{"formula": "InGa4P3Bi2", "sg": "R3m", "xc": "MACE-MPA-0 (machine-learned potential)", "polycrystalline shear modulus in the Voigt-Reuss-Hill approximation [GPa]": 19.88, "E_Hill [GPa]": 53.13, "elastic stiffness constant C11 [GPa]": 80.37, "elastic stiffness constant C12 [GPa]": 40.13, "elastic stiffness constant C13 [GPa]": 37.48, "elastic stiffness constant C33 [GPa]": 97.65}
{"formula": "monoclinic Ag2CdS2", "sg": "P2_1/c", "xc": "DFT-r2SCAN", "polycrystalline shear modulus in the Voigt-Reuss-Hill approximation [GPa]": 8.60, "E_Hill [GPa]": 24.76, "Poisson's ratio (Hill)": 0.439, "longitudinal sound speed in the polycrystalline material [km/s]": 3.540, "transverse sound velocity vt of the polycrystalline aggregate [km/s]": 1.167}
{"formula": "triclinic Sr2Se3", "sg": "P-1", "xc": "DFT-r2SCAN", "polycrystalline shear modulus in the Voigt-Reuss-Hill approximation [GPa]": 17.37, "E_Hill [GPa]": 45.77, "Poisson's ratio (Hill)": 0.318, "longitudinal sound speed in the polycrystalline material [km/s]": 3.787, "transverse sound velocity vt of the polycrystalline aggregate [km/s]": 1.957}
{"formula": "tetragonal GdCu2P2", "sg": "I4/mmm", "xc": "SevenNet-l3i5 (machine-learned potential)", "polycrystalline shear modulus in the Voigt-Reuss-Hill approximation [GPa]": 22.57, "E_Hill [GPa]": 63.31, "elastic stiffness constant C11 [GPa]": 199.1, "elastic stiffness constant C12 [GPa]": 71.38, "elastic stiffness constant C13 [GPa]": 92.41, "elastic stiffness constant C33 [GPa]": 107.8}